First-principles data

(100) HoRu2Si2 surface (I4/mmm), 4.1 Å thick by r2SCAN meta-GGA → total magnetic moment per atom 0.71 Bohr magnetons per atom
LiCrCoIO<sub>6</sub> (No. 146) by TASK → total magnetic moment per atom 0.67 Bohr magnetons per atom
(100) FeCo<sub>4</sub>Ge surface (No. 12), film 14.9 angstroms in thickness by DFT (PBEsol) → total magnetic moment per atom 1.31 Bohr magnetons per atom
CoIn (No. 191) by DFT (PBEsol) → total magnetic moment per atom 0.47 Bohr magnetons per atom
(110) MnFe<sub>3</sub>Co surface (No. 44), film 6.0 angstroms in thickness by r2SCAN meta-GGA → total magnetic moment per atom 2.67 Bohr magnetons per atom
Co<sub>4</sub>Pd<sub>2</sub>Ni (No. 160) by DFT-LDA → total magnetic moment per atom 1.14 Bohr magnetons per atom
BaMnWO<sub>6</sub> (No. 149) by HSE06 hybrid DFT → total magnetic moment per atom 0.33 Bohr magnetons per atom
(110) M-type gadolinium orthotantalate surface (No. 15), film 9.6 angstroms in thickness by HSE06 hybrid DFT → total magnetic moment per atom 1.17 Bohr magnetons per atom
(010) CoCrP<sub>2</sub> surface (No. 26), film 11.5 angstroms in thickness by r2SCAN meta-GGA → total magnetic moment per atom 0.50 Bohr magnetons per atom
ZrCr<sub>3</sub>Mo<sub>3</sub>P<sub>4</sub> (No. 187) by PBEsol+SOC → total magnetic moment per atom 0.12 Bohr magnetons per atom
RuCo2Ni2Al5 (Amm2) by r2SCAN meta-GGA → total magnetic moment per atom 0.15 Bohr magnetons per atom
GdSi (gadolinium monosilicide), (010) surface slab, ~8 Å thick, outermost Gd replaced by La by r2SCAN meta-GGA → total magnetic moment per atom 2.00 Bohr magnetons per atom
RbErO<sub>2</sub> (No. 166) by r2SCAN+SOC → total magnetic moment per atom 0.74 Bohr magnetons per atom
(100) PuMn<sub>2</sub>Si<sub>2</sub> surface (No. 139), film 7.6 angstroms in thickness by PBEsol+SOC → total magnetic moment per atom 1.73 Bohr magnetons per atom
(100) Ba<sub>2</sub>CoB<sub>2</sub>O<sub>6</sub> surface (No. 12), film 4.2 angstroms in thickness by r2SCAN+rVV10 (remark: not the ground state) → total magnetic moment per atom 0.27 Bohr magnetons per atom
Mn<sub>2</sub>FeAl<sub>3</sub> (No. 123) by PBEsol+SOC → total magnetic moment per atom 0.69 Bohr magnetons per atom